Simulation summary

At the r2SCAN+rVV10 level, a GaAs(110) slab with 6.7 HCl per nm² adsorbed on its originally bare surface (1.35 nm² surface cell) (remark: a rebuilt layer, which a real surface needn't reach) shows a q_H from Bader charge analysis, averaged over added H with 1 As in the first coordination shell of -0.16 e and an average H–As bond length of added H bonded to 1 As of 1.500 Å.

At the r2SCAN+rVV10 level, initially bare tetragonal SrTiO3(001), SrO-ended, after adsorbing 9.9 HF per nm² (1.21 nm² cell) (remark: a rebuilt layer, which a real surface needn't reach) shows a q_F from Bader charge analysis, averaged over added F with 2 Sr in the first coordination shell of -0.84 e and an average F–Sr bond length of added F bonded to 2 Sr of 2.448 Å.